ordered Cs0.25Rb0.25Li0.5Br [Imm2] was studied in sX-LDA, where its theoretical bandgap equals 4.9 eV.
Within GAM, ordered PbS0.2Te0.8 [C2/m] (remark: doubtful) is found to have an electron effective mass m* of 0.15 m_0.
Within r²SCAN+D3(BJ)-ATM, a two-dimensional (2D) nanosheet of ordered In0.5Ga0.5S0.5Se0.5 [P3m1] (layer count 4) is found to have a hole conductivity effective mass (directional harmonic mean) of 3.057 m_0.
Within SG4, Rh-site W in Ti2Rh intermetallic [I4/mmm] (1-in-9 replacement) is found to have an electronic DOS in a window of about ±0.4 eV centered on the Fermi energy of 0.854 states/eV per atom.
Within r²SCAN+D3(BJ)-ATM, the neutral Au vacancy in hafnium gold nitride (Hf3AuN) [Pm-3m] (pure-element reservoirs, 40-atom supercell) is found to have a ΔE_f of 4.7 eV.
Within r2SCAN, the (10-11) face of Au2AgZn4 intermetallic [R-3m] (7.4 Å thick) is found to have an electronic DOS in a window of about ±0.2 eV centered on the Fermi energy of 0.308 states/eV per atom.
Within HSE06, the (110) surface of half-Heusler ScNiSb [F-43m] (6.4 Å film) (remark: doubtful: the run may have ended in a false, metastable or unconverged electronic or spin state) is found to have an ionization potential (IP) of 4.0 eV.
Within PBEsol, the neutral Pd vacancy in calcium lanthanum palladium arsenide (CaLaPd2As2) [P-3m1] (pure-element reservoirs, 24-atom supercell) is found to have a ΔE_f of 1.2 eV.